Computed values

SnS2/Ga2S3 heterobilayer with polar α-In2Se3-type Ga2S3, (1×1)/(1×1) heterostructure, polar layer lattice-matched by strain and polarized away from the SnS2 on its six-coordinate side / optB86b-vdW (remark: not checked against measurements) / valence band maximum with respect to the top-surface vacuum level -6.900 eV / E_CBM w.r.t. the vacuum above the top surface -5.458 eV
two-dimensional NbOCl2 monolayer with the NbOI2-type lattice, at +2% strain along the metal-oxygen chain axis with the other axis held, relaxed from a polar start / r2SCAN meta-GGA (remark: not checked against measurements) / valence band maximum with respect to the top-surface vacuum level -6.254 eV / E_CBM w.r.t. the vacuum above the top surface -4.945 eV
5-layer WSe2 film in the AbA/BcB/CaC/AbA/BcB configuration, stacking written from the bottom layer up, anion sites capitalized / optB86b-vdW (remark: not checked against measurements) / valence band maximum with respect to the top-surface vacuum level -5.128 eV / E_CBM w.r.t. the vacuum above the top surface -4.080 eV
antiparallel bilayer PtS2 with AbC AcB stacking, biaxially strained by +2%, stacking written from the bottom layer up, anion sites capitalized / rev-vdW-DF2 with spin-orbit coupling (remark: not checked against measurements) / highest valence-band energy minus the top-side vacuum energy, at 0.25 of the way from the Γ point to the K point -5.937 eV / VBM weight on layer 1 from the bottom 56 % / VBM weight on layer 2 from the bottom 44 % / conduction band edge position Ec relative to the upper vacuum level, at 0.50 of the way from the zone center to M -4.999 eV / contribution of layer 1 from the bottom to the conduction band minimum 37 % / contribution of layer 2 from the bottom to the conduction band minimum 63 %
4-layer stack of InSe in AbbA BaaB AccA CaaC stacking, stacking written from the bottom layer up, anion sites capitalized / rev-vdW-DF2 (remark: not checked against measurements) / valence band maximum with respect to the top-surface vacuum level -5.651 eV / E_CBM w.r.t. the vacuum above the top surface -5.036 eV
0°-aligned MoSe2/MoSe2 bilayer (bottom layer AbA, top layer BcB), out-of-plane pressure of 0.5 GPa, stacking labeled bottom to top, anions in uppercase / optB86b-vdW (remark: not checked against measurements) / valence band maximum with respect to the top-surface vacuum level -5.298 eV / E_CBM w.r.t. the vacuum above the top surface -4.146 eV
single-layer ZrS2 capped with an oppositely oriented HfS2 monolayer in the AbC AcB arrangement, registry given bottom first, anions in caps, strained to a shared lattice constant a / optB86b-vdW (remark: not checked against measurements) / valence band maximum with respect to the top-surface vacuum level -6.447 eV / E_CBM w.r.t. the vacuum above the top surface -5.418 eV
0°-aligned WS2/WS2 bilayer (bottom layer AbA, top layer BcB), biaxially strained by -1%, stacking written from the bottom layer up, anion sites capitalized / HSE06 on r2SCAN+rVV10 geometries (remark: not checked against measurements) / vacuum-aligned VBM at Γ (upper-side vacuum) -5.848 eV / VBM weight on layer 1 from the bottom 47 % / VBM weight on layer 2 from the bottom 53 % / conduction band edge Ec at 0.53 of the Γ–K distance from the zone center, relative to the vacuum level on the upper side -3.709 eV / contribution of layer 1 from the bottom to the conduction band minimum 57 % / contribution of layer 2 from the bottom to the conduction band minimum 42 %
antiparallel bilayer of GaSe-type AlS on H-MoTe2 in AbA CbbC stacking, registry given bottom first, anions in caps, strained to a shared lattice constant a / DFT-LDA (remark: not checked against measurements) / valence band maximum with respect to the top-surface vacuum level -5.088 eV / E_CBM w.r.t. the vacuum above the top surface -4.417 eV
parallel two-layer stack with HfS2 (AbC) below and SnS2 (AbC) above, registry given bottom first, anions in caps, strained to a shared lattice constant a / DFT-LDA (remark: not checked against measurements) / valence band maximum with respect to the top-surface vacuum level -6.526 eV / E_CBM w.r.t. the vacuum above the top surface -5.581 eV
a parallel bilayer of ZrSe2 in AbC BcA stacking, sites lettered from the bottom, anions in capitals / r2SCAN+rVV10 (remark: not checked against measurements) / vacuum-aligned VBM at Γ (upper-side vacuum) -5.964 eV / VBM weight on layer 1 from the bottom 50 % / VBM weight on layer 2 from the bottom 50 % / CB edge position (M point) vs. top vacuum level -5.261 eV / contribution of layer 1 from the bottom to the conduction band minimum 50 % / contribution of layer 2 from the bottom to the conduction band minimum 50 %
a 5-layer stack of BN in Ab Bc Ca Bc Cb stacking, sites lettered from the bottom, anions in capitals / rev-vdW-DF2 (remark: not checked against measurements) / valence band maximum with respect to the top-surface vacuum level -5.901 eV / E_CBM w.r.t. the vacuum above the top surface -1.776 eV
0°-aligned MoS2/MoS2 bilayer (bottom layer AbA, top layer BcB), stacking written from the bottom layer up, anion sites capitalized / DFT-LDA (remark: not checked against measurements) / valence band maximum with respect to the top-surface vacuum level -5.649 eV / E_CBM w.r.t. the vacuum above the top surface -4.483 eV
single-layer In2S3 with an α-In2Se3-type structure, relaxed from an initially polar configuration at a biaxial strain of +4%, lower cations in fourfold and upper cations in sixfold coordination / r2SCAN meta-GGA (remark: not checked against measurements) / valence band maximum with respect to the top-surface vacuum level -7.372 eV / E_CBM w.r.t. the vacuum above the top surface -6.129 eV
0°-aligned SnSe2-on-GaSe heterobilayer in the AbbA CaB registry, registry given bottom first, anions in caps, strained to a shared lattice constant a / HSE06 on r2SCAN+rVV10 geometries (remark: not checked against measurements) / highest valence-band energy minus the top-side vacuum energy, at 0.21 of the way from the Γ point to the K point -6.166 eV / VBM weight on layer 1 from the bottom 87 % / VBM weight on layer 2 from the bottom 13 % / CB edge position (M point) vs. top vacuum level -5.050 eV / contribution of layer 1 from the bottom to the conduction band minimum 1 % / contribution of layer 2 from the bottom to the conduction band minimum 99 %
stack of MoSe2, WSe2 and WSe2 (bottom to top) in AbA BcB CbC stacking, registry given bottom first, anions in caps, strained to a shared lattice constant a / rev-vdW-DF2 (remark: not checked against measurements) / valence band maximum with respect to the top-surface vacuum level -5.157 eV / E_CBM w.r.t. the vacuum above the top surface -4.106 eV
monolayer CuInP2S6 in the CuInP2S6-type structure, relaxed from a polar start, dipole pointing up / DFT-LDA (remark: not checked against measurements; another form is lower than the polar one) / valence band maximum with respect to the top-surface vacuum level -5.982 eV / E_CBM w.r.t. the vacuum above the top surface -4.233 eV
an antiparallel bilayer of SnSe2 on ZrSe2 in AbC AcB stacking, sites lettered from the bottom, anions in capitals, strained to a common lattice / HSE06 on r2SCAN+rVV10 geometries (remark: not checked against measurements) / vacuum-aligned VBM at Γ (upper-side vacuum) -6.196 eV / VBM weight on layer 1 from the bottom 99 % / VBM weight on layer 2 from the bottom 1 % / CB edge position (M point) vs. top vacuum level -5.062 eV / contribution of layer 1 from the bottom to the conduction band minimum 1 % / contribution of layer 2 from the bottom to the conduction band minimum 99 %
an SnS-type monolayer of SnS, at +2% strain along the armchair axis with the other axis held, relaxed from a polar start / DFT (PBEsol) (remark: not checked against measurements) / valence band maximum with respect to the top-surface vacuum level -4.521 eV / E_CBM w.r.t. the vacuum above the top surface -3.286 eV
an antiparallel bilayer of ZrSe2 on GaSe in AbbA CbA stacking, sites lettered from the bottom, anions in capitals, strained to a common lattice / r2SCAN+rVV10 (remark: not checked against measurements) / highest valence-band energy minus the top-side vacuum energy, at 0.18 of the way from the Γ point to the K point -5.948 eV / VBM weight on layer 1 from the bottom 81 % / VBM weight on layer 2 from the bottom 19 % / CB edge position (M point) vs. top vacuum level -5.206 eV / contribution of layer 1 from the bottom to the conduction band minimum 1 % / contribution of layer 2 from the bottom to the conduction band minimum 99 %
WSe2/In2S3 heterobilayer with polar α-In2Se3-type In2S3, cells: 2×2 on √3×√3, twist: 30°, polar layer: strained to match, dipole toward WSe2, fourfold side at the interface / r2SCAN+rVV10 (remark: not checked against measurements) / valence band maximum relative to the vacuum above (at K in the supercell's folded zone) -5.349 eV / VBM weight on layer 1 from the bottom 0.00 % / VBM weight on layer 2 from the bottom 100 % / CBM energy vs. upper vacuum level (supercell Γ point) -3.938 eV / contribution of layer 1 from the bottom to the conduction band minimum 94 % / contribution of layer 2 from the bottom to the conduction band minimum 6 %
parallel bilayer of ZrS2 on H-MoTe2 in AbA BcA stacking, registry given bottom first, anions in caps, strained to a shared lattice constant a / rev-vdW-DF2 (remark: not checked against measurements; rough, as the gap is nearly or fully closed) / valence band maximum with respect to the top-surface vacuum level -5.609 eV / E_CBM w.r.t. the vacuum above the top surface -5.614 eV
antiparallel bilayer PtSe2 with AbC AcB stacking, out-of-plane pressure of 1 GPa, stacking labeled bottom to top, anions in uppercase / rev-vdW-DF2 with spin-orbit coupling (remark: not checked against measurements) / highest valence-band energy minus the top-side vacuum energy, at 0.21 of the way from the Γ point to the K point -5.083 eV / VBM weight on layer 1 from the bottom 54 % / VBM weight on layer 2 from the bottom 46 % / conduction band edge position Ec relative to the upper vacuum level, at 0.50 of the way from the zone center to M -4.718 eV / contribution of layer 1 from the bottom to the conduction band minimum 43 % / contribution of layer 2 from the bottom to the conduction band minimum 57 %
AbA CbC-stacked heterobilayer of Janus H-MoSTe (S-Mo-Te from bottom to top) on MoSe2, registry given bottom first, anions in caps, strained to a shared lattice constant a / rev-vdW-DF2 with spin-orbit coupling (remark: not checked against measurements) / vacuum-aligned VBM at Γ (upper-side vacuum) -3.905 eV / VBM weight on layer 1 from the bottom 54 % / VBM weight on layer 2 from the bottom 46 % / conduction band edge Ec at 0.56 of the Γ–K distance from the zone center, relative to the vacuum level on the upper side -3.533 eV / contribution of layer 1 from the bottom to the conduction band minimum 4 % / contribution of layer 2 from the bottom to the conduction band minimum 96 %
3-layer stack of MoSi2N4 in AbBcBbA BcCaCcB CaAbAaC stacking, stacking written from the bottom layer up, anion sites capitalized / HSE06 on r2SCAN+rVV10 geometries (remark: not checked against measurements) / vacuum-aligned VBM at Γ (upper-side vacuum) -5.610 eV / VBM weight on layer 1 from the bottom 89 % / VBM weight on layer 2 from the bottom 10 % / VBM weight on layer 3 from the bottom 0.00 % / CBM energy at the K point referenced to the top-surface vacuum level -3.492 eV / contribution of layer 1 from the bottom to the conduction band minimum 0.00 %
antiparallel bilayer HfSe2 with AbC AcB stacking, biaxially strained by -4%, stacking written from the bottom layer up, anion sites capitalized / rev-vdW-DF2 (remark: not checked against measurements; rough, as the gap is nearly or fully closed) / valence band maximum with respect to the top-surface vacuum level -5.166 eV / E_CBM w.r.t. the vacuum above the top surface -5.298 eV
bilayer of WSSe (Se-W-S from the bottom) on MoSSe (Se-Mo-S from the bottom) in AbA CbC stacking, registry given bottom first, anions in caps, strained to a shared lattice constant a / rev-vdW-DF2 with spin-orbit coupling (remark: not checked against measurements) / energy of the valence band top at K measured from the vacuum level above -5.787 eV / VBM weight on layer 1 from the bottom 1 % / VBM weight on layer 2 from the bottom 99 % / CBM energy at the K point referenced to the top-surface vacuum level -5.192 eV / contribution of layer 1 from the bottom to the conduction band minimum 100 % / contribution of layer 2 from the bottom to the conduction band minimum 0.00 %
bilayer of GaSe-type Ga2SSe (Se-Ga-Ga-S from the bottom) on H-MoTe2 in AbA BccB stacking, registry given bottom first, anions in caps, strained to a shared lattice constant a / HSE06 on r2SCAN+rVV10 geometries (remark: not checked against measurements) / energy of the valence band top at K measured from the vacuum level above -5.486 eV / VBM weight on layer 1 from the bottom 100 % / VBM weight on layer 2 from the bottom 0.00 % / CBM energy at the K point referenced to the top-surface vacuum level -4.139 eV / contribution of layer 1 from the bottom to the conduction band minimum 100 % / contribution of layer 2 from the bottom to the conduction band minimum 0.00 %
AbA CbC-stacked heterobilayer of Janus H-WSTe (Te-W-S from bottom to top) on WSe2, registry given bottom first, anions in caps, strained to a shared lattice constant a / rev-vdW-DF2 (remark: not checked against measurements) / valence band maximum with respect to the top-surface vacuum level -6.014 eV / E_CBM w.r.t. the vacuum above the top surface -5.093 eV
AbA-BcB-stacked parallel H-MoTe2 bilayer, out-of-plane pressure of 1 GPa, stacking labeled bottom to top, anions in uppercase / HSE06 on r2SCAN+rVV10 geometries (remark: not checked against measurements) / vacuum-aligned VBM at Γ (upper-side vacuum) -5.155 eV / VBM weight on layer 1 from the bottom 47 % / VBM weight on layer 2 from the bottom 53 % / CBM energy at the K point referenced to the top-surface vacuum level -3.772 eV / contribution of layer 1 from the bottom to the conduction band minimum 100 % / contribution of layer 2 from the bottom to the conduction band minimum 0.00 %
single-layer ZrSe2 capped with an oppositely oriented HfSe2 monolayer in the AbC BaC arrangement, registry given bottom first, anions in caps, strained to a shared lattice constant a / r2SCAN+rVV10 (remark: not checked against measurements) / vacuum-aligned VBM at Γ (upper-side vacuum) -5.939 eV / VBM weight on layer 1 from the bottom 44 % / VBM weight on layer 2 from the bottom 56 % / CB edge position (M point) vs. top vacuum level -5.222 eV / contribution of layer 1 from the bottom to the conduction band minimum 99 % / contribution of layer 2 from the bottom to the conduction band minimum 1 %
few-layer GaSe (3 layers, stacking order AbbA-BccB-CaaC), stacking written from the bottom layer up, anion sites capitalized / rev-vdW-DF2 (remark: not checked against measurements) / valence band maximum with respect to the top-surface vacuum level -5.535 eV / E_CBM w.r.t. the vacuum above the top surface -4.388 eV